Relaxed structures from a DFT study of interstitial O at the Σ3 (111)[1-10] symmetric tilt grain boundary in diamond-cubic Si

They can include metastable forms and reference structures, such as a clean host or a free molecule. Learned potentials proposed many of the starting structures, and made any amorphous part.

A periodic cell (OSi180), relaxed in r2SCAN:
181
Lattice="11.549 0 0 5.7745 10.0017 0 0 0 31.4711" pbc="T T T"
Si 3.861 1.114 1.172
Si 7.711 1.111 1.159
Si 11.56 1.114 1.172
Si 13.485 4.45 1.172
Si 5.782 4.451 1.157
Si 9.64 4.451 1.154
Si 7.71 7.782 1.172
Si 11.562 7.781 1.173
Si 15.408 7.781 1.174
Si 7.712 3.339 1.918
Si 1.936 0.003 1.956
Si 5.788 0.003 1.952
Si 9.633 0.003 1.953
Si 3.862 3.339 1.951
Si 11.558 3.339 1.951
Si 5.785 6.668 1.953
Si 9.636 6.668 1.952
Si 13.485 6.67 1.964
Si 1.935 0.002 4.308
Si 5.791 0.004 4.303
Si 9.63 0.004 4.304
Si 3.865 3.341 4.301
Si 7.713 3.341 4.255
Si 11.555 3.341 4.301
Si 5.784 6.665 4.304
Si 9.636 6.665 4.302
Si 13.484 6.67 4.318
Si 1.935 2.232 5.072
Si 5.805 2.237 5.055
Si 9.619 2.236 5.063
Si 7.711 5.544 5.069
Si 3.861 5.558 5.099
Si 11.558 5.558 5.099
Si 5.78 8.889 5.077
Si 9.64 8.888 5.074
Si 13.485 8.894 5.098
Si 1.935 2.236 7.42
Si 5.823 2.248 7.399
Si 9.605 2.243 7.41
Si 7.711 5.532 7.419
Si 5.775 8.887 7.426
Si 9.644 8.887 7.423
Si 3.861 5.557 7.457
Si 11.557 5.557 7.457
Si 13.484 8.894 7.457
Si 3.901 1.137 8.118
Si 11.527 1.132 8.14
Si 7.71 1.114 8.246
Si 5.786 4.448 8.249
Si 13.484 4.446 8.241
Si 7.71 7.752 8.156
Si 11.559 7.78 8.241
Si 15.408 7.78 8.242
Si 9.634 4.447 8.252
Si 3.913 1.14 10.439
Si 11.505 1.135 10.468
Si 7.705 7.726 10.49
Si 7.704 1.106 10.618
Si 5.775 4.441 10.621
Si 9.638 4.445 10.624
Si 13.482 4.441 10.602
Si 11.557 7.778 10.602
Si 15.405 7.777 10.602
Si 1.942 0.011 10.965
Si 5.758 -0.001 11.383
Si 3.844 3.308 11.386
Si 7.707 3.332 11.403
Si 11.57 3.312 11.39
Si 5.787 6.678 11.388
Si 9.625 6.682 11.391
Si 13.48 6.664 11.394
Si 15.421 10 11.384
O 2.029 0.138 12.567
Si 5.756 0.002 13.759
Si 9.649 0.004 13.757
Si 3.844 3.307 13.763
Si 7.706 3.331 13.762
Si 11.567 3.311 13.766
Si 5.793 6.676 13.759
Si 9.621 6.68 13.764
Si 13.481 6.666 13.754
Si 1.942 0.012 14.169
Si 3.865 5.546 14.529
Si 11.549 5.548 14.532
Si 13.479 8.9 14.526
Si 5.78 2.22 14.557
Si 9.633 2.222 14.556
Si 7.708 5.554 14.556
Si 1.93 2.283 14.708
Si 5.74 8.863 14.655
Si 9.679 8.857 14.685
Si 5.782 2.223 16.938
Si 9.637 2.224 16.938
Si 3.863 5.56 16.917
Si 7.71 5.561 16.937
Si 11.557 5.559 16.92
Si 13.485 8.895 16.915
Si 1.936 2.265 17.047
Si 5.766 8.882 17.009
Si 9.663 8.877 17.031
Si 9.617 0.008 17.746
Si 7.709 3.336 17.724
Si 5.782 6.654 17.746
Si 13.485 6.671 17.706
Si 1.938 0.006 17.757
Si 5.809 0.009 17.753
Si 3.881 3.357 17.76
Si 11.538 3.355 17.761
Si 9.639 6.648 17.755
Si 1.935 0.002 20.103
Si 5.798 0.007 20.1
Si 9.626 0.007 20.095
Si 3.873 3.346 20.105
Si 7.71 3.337 20.084
Si 11.547 3.346 20.105
Si 5.784 6.661 20.095
Si 9.636 6.658 20.101
Si 13.485 6.671 20.066
Si 3.865 1.117 20.869
Si 7.712 1.121 20.886
Si 11.555 1.117 20.87
Si 5.794 4.447 20.888
Si 9.626 4.445 20.892
Si 13.485 4.453 20.865
Si 7.71 7.777 20.87
Si 11.564 7.78 20.864
Si 15.406 7.78 20.862
Si 3.863 1.116 23.221
Si 7.711 1.118 23.234
Si 11.558 1.115 23.222
Si 5.79 4.448 23.236
Si 9.631 4.447 23.239
Si 13.485 4.452 23.218
Si 7.71 7.78 23.223
Si 11.562 7.781 23.218
Si 15.408 7.781 23.217
Si 1.936 2.227 23.997
Si 5.785 2.225 24.011
Si 9.637 2.225 24.014
Si 3.86 5.561 24.003
Si 7.71 5.562 24.016
Si 11.56 5.56 24.004
Si 5.784 8.893 23.998
Si 9.636 8.893 23.998
Si 13.485 8.893 24.003
Si 1.936 2.226 26.35
Si 5.785 2.225 26.361
Si 9.637 2.225 26.363
Si 3.86 5.56 26.356
Si 7.71 5.562 26.364
Si 11.561 5.56 26.356
Si 5.785 8.894 26.351
Si 9.636 8.894 26.351
Si 13.485 8.893 26.355
Si 1.936 0.003 27.132
Si 5.785 0.001 27.135
Si 9.636 0.001 27.136
Si 3.858 3.337 27.134
Si 7.71 3.337 27.136
Si 11.563 3.337 27.135
Si 5.784 6.674 27.136
Si 9.637 6.674 27.136
Si 13.485 6.671 27.137
Si 1.936 0.003 29.484
Si 5.784 0.001 29.485
Si 9.637 0.001 29.485
Si 3.858 3.337 29.484
Si 7.711 3.337 29.484
Si 11.564 3.336 29.484
Si 5.784 6.674 29.485
Si 9.637 6.674 29.484
Si 13.485 6.671 29.487
Si 3.861 1.114 30.27
Si 7.711 1.112 30.262
Si 11.56 1.114 30.27
Si 5.783 4.45 30.261
Si 13.485 4.45 30.272
Si 9.638 4.45 30.259
Si 7.71 7.782 30.27
Si 11.561 7.782 30.272
Si 15.409 7.782 30.273

A periodic cell (OSi180), relaxed in r2SCAN:
181
Lattice="11.549 0 0 5.7745 10.0017 0 0 0 31.4711" pbc="T T T"
Si 3.847 1.123 1.196
Si 7.697 1.12 1.19
Si 11.547 1.123 1.196
Si 5.772 4.455 1.194
Si 9.621 4.456 1.196
Si 13.471 4.457 1.195
Si 7.697 7.791 1.198
Si 11.547 7.791 1.196
Si 15.396 7.789 1.195
Si 1.923 0.011 1.985
Si 5.773 0.011 1.982
Si 9.622 0.009 1.981
Si 3.847 3.345 1.984
Si 7.696 3.339 1.977
Si 11.547 3.344 1.984
Si 5.772 6.677 1.982
Si 9.622 6.679 1.984
Si 13.471 6.678 1.984
Si 1.923 0.004 4.34
Si 5.773 0.003 4.336
Si 3.846 3.337 4.339
Si 7.696 3.327 4.328
Si 11.546 3.336 4.339
Si 5.772 6.668 4.336
Si 9.622 6.671 4.339
Si 13.471 6.67 4.339
Si 15.397 10.001 4.335
Si 1.922 2.225 5.126
Si 5.77 2.223 5.123
Si 9.621 2.219 5.117
Si 7.697 5.546 5.105
Si 3.847 5.559 5.124
Si 11.546 5.558 5.123
Si 5.773 8.89 5.12
Si 9.623 8.895 5.124
Si 13.471 8.892 5.123
Si 1.921 2.22 7.484
Si 5.767 2.215 7.48
Si 9.622 2.207 7.472
Si 7.699 5.527 7.455
Si 3.847 5.553 7.481
Si 11.544 5.552 7.48
Si 5.776 8.88 7.477
Si 9.624 8.89 7.481
Si 13.471 8.886 7.48
Si 7.704 7.743 8.222
Si 3.843 1.112 8.281
Si 7.693 1.106 8.265
Si 11.548 1.101 8.264
Si 5.771 4.437 8.264
Si 9.623 4.425 8.255
Si 13.47 4.444 8.267
Si 11.546 7.774 8.266
Si 15.398 7.776 8.265
Si 3.834 1.101 10.645
Si 7.688 1.103 10.623
Si 11.551 1.086 10.622
Si 5.764 4.425 10.622
Si 9.628 4.406 10.611
Si 13.47 4.448 10.624
Si 7.707 7.704 10.562
Si 11.546 7.771 10.623
Si 15.399 7.776 10.623
Si 7.691 9.908 11.332
Si 3.832 3.339 11.429
Si 7.691 3.321 11.416
Si 11.561 3.312 11.407
Si 9.637 6.622 11.392
Si 5.774 6.652 11.395
Si 13.474 6.67 11.412
Si 11.538 9.994 11.411
Si 15.39 10 11.406
Si 9.681 6.528 13.746
Si 7.76 9.647 13.654
Si 5.723 0.003 13.764
Si 9.615 0.015 13.761
Si 7.67 3.307 13.776
Si 11.537 3.331 13.762
Si 3.895 3.532 13.78
Si 5.823 6.703 13.75
Si 13.482 6.708 13.769
O 2.4 1.085 14.273
Si 9.687 8.693 14.531
Si 5.754 8.892 14.549
Si 5.715 2.241 14.564
Si 9.617 2.232 14.57
Si 7.707 5.533 14.559
Si 11.602 5.523 14.569
Si 3.903 5.697 14.571
Si 13.448 8.934 14.551
Si 1.98 2.592 14.699
Si 5.754 2.263 16.94
Si 9.62 2.264 16.947
Si 3.868 5.634 16.946
Si 7.698 5.588 16.936
Si 11.539 5.613 16.944
Si 5.785 8.949 16.921
Si 9.607 8.925 16.899
Si 13.467 8.938 16.928
Si 1.907 2.389 17.036
Si 5.757 0.034 17.71
Si 9.623 0.039 17.719
Si 1.928 0.099 17.672
Si 7.686 3.368 17.728
Si 5.794 6.733 17.731
Si 9.609 6.721 17.727
Si 13.472 6.719 17.726
Si 3.872 3.423 17.771
Si 11.503 3.419 17.787
Si 1.927 0.06 20.044
Si 5.764 0.039 20.069
Si 9.623 0.04 20.076
Si 3.863 3.399 20.114
Si 7.694 3.373 20.085
Si 11.527 3.392 20.125
Si 5.783 6.72 20.085
Si 9.618 6.71 20.083
Si 13.472 6.715 20.082
Si 7.693 1.147 20.858
Si 3.848 1.161 20.859
Si 11.548 1.154 20.86
Si 5.786 4.501 20.886
Si 9.604 4.496 20.89
Si 13.47 4.496 20.877
Si 7.702 7.842 20.857
Si 11.544 7.822 20.865
Si 15.399 7.822 20.866
Si 7.695 1.146 23.217
Si 11.548 1.148 23.218
Si 3.847 1.151 23.218
Si 5.779 4.49 23.237
Si 9.613 4.488 23.24
Si 13.471 4.488 23.231
Si 7.699 7.827 23.218
Si 11.545 7.817 23.222
Si 15.398 7.817 23.223
Si 1.922 2.26 24.006
Si 5.773 2.26 24.005
Si 9.62 2.257 24.004
Si 3.848 5.596 24.013
Si 7.696 5.607 24.02
Si 11.544 5.596 24.012
Si 5.773 8.929 24.008
Si 9.623 8.932 24.008
Si 13.471 8.926 24.007
Si 1.922 2.253 26.363
Si 5.773 2.253 26.362
Si 9.621 2.252 26.361
Si 3.848 5.589 26.368
Si 7.697 5.594 26.373
Si 11.546 5.588 26.368
Si 5.773 8.921 26.365
Si 9.622 8.923 26.365
Si 13.472 8.921 26.364
Si 1.923 0.03 27.149
Si 5.773 0.03 27.148
Si 9.622 0.029 27.148
Si 3.847 3.363 27.147
Si 7.697 3.365 27.146
Si 11.546 3.363 27.147
Si 5.771 6.7 27.154
Si 9.623 6.701 27.154
Si 13.471 6.698 27.15
Si 1.923 0.023 29.504
Si 5.772 0.022 29.502
Si 9.623 0.021 29.502
Si 3.847 3.356 29.502
Si 7.697 3.356 29.501
Si 11.546 3.356 29.502
Si 5.772 6.691 29.507
Si 9.623 6.691 29.507
Si 13.471 6.69 29.504
Si 3.848 1.133 30.291
Si 7.697 1.132 30.287
Si 11.547 1.133 30.291
Si 5.772 4.466 30.29
Si 9.622 4.466 30.291
Si 13.471 4.466 30.29
Si 7.697 7.801 30.294
Si 11.547 7.801 30.293
Si 15.395 7.8 30.292
